Computed values

Al₃GaInSb₅ (R3m), +3% biaxial strain in the (0001) plane, other dimensions held by DFT (PBEsol) → energy relative to the unstrained cell 19.81 meV/atom, mean in-plane stress, positive in tension 3.239 GPa
AgAlInSc (Pmmm), +1.5% uniaxial strain along [010], other dimensions held by MACE-MPA-0 (machine-learned potential) → energy relative to the unstrained cell 1.340 meV/atom, uniaxial stress, positive in tension 1.435 GPa